We ran rev-vdW-DF2 on the reaction Ru(cymene)(tmm)* + O* → Ru(CH2C(CH)CH2)(cymene)* + OH* on Ru(0001) (cymene: p-cymene, tmm: trimethylenemethane) and found that its stretched C-H bond length in the TS geometry (bond breaking) is 1.54 Å, its d_TS(H-O), forming bond is 1.30 Å, its TS imaginary mode frequency with a frozen slab (absolute value) is 1455 1/cm, its Q_ads^TS (Bader, net) is -0.65 e and its ZPE correction to E_a,fwd is -0.08 eV.